Simulation summary

* EtSH adsorbed on hydroxylated bixbyite Y2O3(111), with 3.1 bridging OH per nm², coverage 0.52 per nm², intact: HSE06-D3//r2SCAN+rVV10 (remark: not checked against measurements; at best metastable, as a reacted form is lower in r2SCAN+rVV10) E$_{ad}$ (negative values indicate attraction to the surface) -0.99 eV